crystal	space group	method	remark	highest zone-center phonon frequency [cm-1]
monoclinic NiAsS4	C2/m	rVV10	without LO-TO splitting	336
full-Heusler SnMnCo2	-	PET-OMat-S (machine-learned potential)	without LO-TO splitting	241
orthorhombic Tl2CaTe4	Cccm	GGA-PBEsol	without LO-TO splitting	162
tetragonal platinum silicide	P4/nmm	GGA-PBEsol	without LO-TO splitting	392
tetragonal Zn2PdLaSi	I4mm	GGA-PBEsol	without LO-TO splitting	329
orthorhombic Pb4SSeTe2	Pmm2	PET-MAD-S 1.6 (machine-learned potential)	without LO-TO splitting	162
orthorhombic Hg3SSeTe	Imm2	PET-OMat-S (machine-learned potential)	without LO-TO splitting	200
tetragonal Al4As3Sb	P-4m2	GGA-PBEsol	without LO-TO splitting	371